DFT results

With r2SCAN+rVV10, we obtain for the 119Sn Mössbauer spectrum of BiInSn2S5 [Cmc21] a mean isomer shift against CaSnO3 or SnO2 of 3.64 mm/s. Calculations on recoil-free γ-ray resonance absorption by tin-119 in BaAuSn4 [Cmcm, No. 63] with r2SCAN yield a mean isomer shift against CaSnO3 or SnO2 of 2.48 mm/s. Calculations on the 119Sn Mössbauer spectrum of Ba6InSn2 [Immm] with r2SCAN yield a mean isomer shift against CaSnO3 or SnO2 of 2.02 mm/s. Calculations on recoil-free γ-ray resonance absorption by tin-119 in Sc2GaSn3 [I4_1/amd, No. 141] with r2SCAN yield a mean isomer shift against CaSnO3 or SnO2 of 2.11 mm/s. Calculations on recoil-free γ-ray resonance absorption by tin-119 in PdSn4P2 [P2/m, No. 10] with r2SCAN+rVV10 yield a mean isomer shift against CaSnO3 or SnO2 of 2.21 mm/s. With r2SCAN, we obtain for recoil-free γ-ray resonance absorption by tin-119 in MgPd4Sn3 [I4/mmm, No. 139] a mean isomer shift against CaSnO3 or SnO2 of 1.85 mm/s. Calculations on the 119Sn Mössbauer spectrum of AuSn2As3 [Cc] with r2SCAN+rVV10 yield a mean isomer shift against CaSnO3 or SnO2 of 2.04 mm/s. Calculations on the 119Sn Mössbauer spectrum of ScZrPt2Sn2 [R3m] with r2SCAN yield a mean isomer shift against CaSnO3 or SnO2 of 1.55 mm/s. With r2SCAN, we obtain for recoil-free γ-ray resonance absorption by tin-119 in Ca2Ir3CuSn4 [P-4m2, No. 115] a mean isomer shift against CaSnO3 or SnO2 of 1.59 mm/s. Calculations on the 119Sn Mössbauer spectrum of La2Ag4InSn3 [P-4m2] with r2SCAN yield a mean isomer shift against CaSnO3 or SnO2 of 1.83 mm/s. With r2SCAN, we obtain for recoil-free γ-ray resonance absorption by tin-119 in YTaPd2Sn2 [Pmn2_1, No. 31] a mean isomer shift against CaSnO3 or SnO2 of 1.58 mm/s. With r2SCAN, we obtain for recoil-free γ-ray resonance absorption by tin-119 in AuZn2Sn4 [R-3m, No. 166] a mean isomer shift against CaSnO3 or SnO2 of 2.54 mm/s. With r2SCAN, we obtain for recoil-free γ-ray resonance absorption by tin-119 in Ga13Sn3 [Amm2, No. 38] a mean isomer shift against CaSnO3 or SnO2 of 2.62 mm/s. With r2SCAN, we obtain for recoil-free γ-ray resonance absorption by tin-119 in RhIr2Sn4 [R-3m, No. 166] a mean isomer shift against CaSnO3 or SnO2 of 1.71 mm/s. Calculations on recoil-free γ-ray resonance absorption by tin-119 in Sn2WO5 [P2_1/c, No. 14] with r2SCAN+rVV10 yield a mean isomer shift against CaSnO3 or SnO2 of 3.16 mm/s. Calculations on recoil-free γ-ray resonance absorption by tin-119 in NaAgSn2Br6 [R3, No. 146] with r2SCAN+rVV10 yield a mean isomer shift against CaSnO3 or SnO2 of 4.06 mm/s. With r2SCAN, we obtain for recoil-free γ-ray resonance absorption by tin-119 in type-I clathrate Sn a mean isomer shift against CaSnO3 or SnO2 of 1.99 mm/s. With r2SCAN, we obtain for recoil-free γ-ray resonance absorption by tin-119 in Ca3Ag2Sn4 [C2/m, No. 12] a mean isomer shift against CaSnO3 or SnO2 of 2.03 mm/s. With r2SCAN, we obtain for recoil-free γ-ray resonance absorption by tin-119 in Co4Sn5 [P2_1/m, No. 11] a mean isomer shift against CaSnO3 or SnO2 of 1.83 mm/s. With r2SCAN, we obtain for recoil-free γ-ray resonance absorption by tin-119 in La3Cu2Sn7 [Cmmm, No. 65] a mean isomer shift against CaSnO3 or SnO2 of 2.15 mm/s. With r2SCAN, we obtain for recoil-free γ-ray resonance absorption by tin-119 in Ba3Mg7Sn4 [C2/m, No. 12] a mean isomer shift against CaSnO3 or SnO2 of 1.90 mm/s. With r2SCAN+rVV10, we obtain for recoil-free γ-ray resonance absorption by tin-119 in ZnSn2Se4 [C2, No. 5] a mean isomer shift against CaSnO3 or SnO2 of 2.58 mm/s. Calculations on the 119Sn Mössbauer spectrum of MnInSn2Se5 [Cmc21] with r2SCAN+rVV10 yield a mean isomer shift against CaSnO3 or SnO2 of 3.39 mm/s. Calculations on recoil-free γ-ray resonance absorption by tin-119 in AlSnS2 [C2/c, No. 15] with r2SCAN+rVV10 yield a mean isomer shift against CaSnO3 or SnO2 of 3.14 mm/s.